Crystal	Case	Theory	Remark	net growth per cycle of rhodium at a deposition temperature of 100 °C [atoms/nm²]
thermal ALD of rhodium on Rh(111) with RhH(PF₃)₄ as the precursor, followed by HI and then H₂	doses: 10 Pa for 2 s then 100 Pa for 10 s then 100 Pa for 10 s, with 5 s purges	a mean-field microkinetic model on r2SCAN+rVV10//rev-vdW-DF2 (worse than guessing on published processes)	this model missed its lab check; the slab's lower magnetic state isn't used; unlimited, CVD-like growth from an endless supply of gas, with solid Rh2P favoured; not yet steady	1.8